Calculated properties

trigonal Zr3TeI7 (P3m1) by r2SCAN+rVV10 -> m* of holes parallel to the (001) plane 9.3 m0, hole effective mass along [001] 5.7 m0